Computed values

Compound	Space group	Case	Theory	Bulk modulus [GPa]
EuFe₂Ge₂	I4/mmm, tetragonal	-	r²SCAN	87
K₂Ti₆O₁₃	C2/m, monoclinic	-	r²SCAN+rVV10	67
LiBeN	P2₁3, cubic	-	PBE	114
Th₇C₃O₂	Immm, orthorhombic	-	r²SCAN	86
Ni2NbGe	Fm-3m	-	r²SCAN	206
Re₂NiIr₃	P-62m, hexagonal	-	r²SCAN	371
CeBeN₂	Cmcm, orthorhombic	-	r²SCAN	187
Hf2MoHg	Fm-3m	no spin	r²SCAN	153